DFT results

Formula & Symmetry & System & Method & Remark & Result \\
\hline
β-Si$_3$N$_4$(0001) surface terminated with 6.0 NH$_2$ and 6.0 NH per nm² & - & band of the rock of NH2 bonded to Si (one mode per cell) at the reacting site after the step N-HfCl3* + NH3 → N-HfCl2(NH2)* + HCl (earlier: HfCl4 binds at N-H and loses Cl as HCl), computational cell 1.5 nm² in area & rev-vdW-DF2 & not checked against measurements; the product may have lower forms; less sure, as it couples to atoms that were held & infrared band strength per cell for out-of-plane polarisation 13 km/mol \\
bixbyite In$_2$O$_3$ & Ia$\bar{3}$, no. 206 & $\mathrm{Cl_{O}}$, q = +1 & r²SCAN & such values missed their lab check, which had only other elements & In 3d E$_B$(defective) − E$_B$(pristine) in the initial-state picture for an atom 2.4 Å from the defect centre 0.71 eV; initial-state In 3d core-level shift (CLS) in binding energy vs. pristine bulk, mean over 2 atoms 2.5 Å from the defect centre 0.76 eV; In 3d E$_B$(defective) − E$_B$(pristine) in the initial-state picture for an atom 2.6 Å from the defect centre 0.77 eV \\
CH3OH adsorbed on Al-terminated γ-TiAl(110) & - & - & r2SCAN+rVV10//rev-vdW-DF2 & the same calculation in rev-vdW-DF2 missed its lab check; the slab's lower magnetic state isn't used & adsorption energy E$_{ads}$ (negative = bound) -0.80 eV; ΔE$_f$ (vs. CH$_4$(g), H$_2$O(g), H$_2$(g)) 0.48 eV \\
Si-I & - & $\mathrm{N_{i}}$-$\mathrm{N_{i}}$ pair, charge 0, C2h symmetry, local vibrational mode: the 5th highest of 8, mostly of atoms other than the defect's N and N & r²SCAN & - & harm. freq. 613 1/cm; harmonic wavenumber ν̃ with both of the defect's nitrogen-14 atoms replaced by nitrogen-15 612 1/cm \\
an S vacancy with added 2 F near the interface of amorphous SiO2 on monolayer MoS2 & - & 1.5 Å into the monolayer MoS2 from interface 1 & HSE06+D3(BJ) & one site in one model & M$_{tot}$ (spin) for charge state 0 0.00 μB \\
zircon-type HfSiO$_4$ & - & $\mathrm{V_{O}}$-$\mathrm{N_{O}}$ pair, charge 0, spin 1/2, about Cs symmetry, nucleus: Hf with 1 N at 2.11 Å and 7 O at 2.12 to 2.33 Å, 3.54 Å from the atom with the most spin & r2SCAN on HSE06 geometries & this charge is never the stable one & spin density integrated over the atom's Voronoi cell 0.023 electrons \\
alpha-Al$_2$O$_3$ & R$\bar{3}$c, no. 167 & $\mathrm{As_{i}}$ & HSE & a lower state may be missing; the guest may have taken a host atom's site; this method missed its lab check & maximum stable charge state 5 e; lowest stable charge state q -3 e \\
m-HfO$_2$ & - & vanadium replacing Hf, +1 charge state, 1 × 10²⁰ defects per cm³, excluding scattering by free carriers, isotropic average & PBEsol (partly with r2SCAN force constants) + T-matrix and Boltzmann transport & the same calculation in r2SCAN missed its lab check on dopants that give free carriers; the defect's scattering is probably a little low; the host's anharmonic force constants fit less well than usual & phonon thermal conductivity at 200 K 17.1 W m⁻¹ K⁻¹; phonon thermal conductivity at 400 K 8.54 W m⁻¹ K⁻¹; phonon thermal conductivity at 600 K 5.90 W m⁻¹ K⁻¹ \\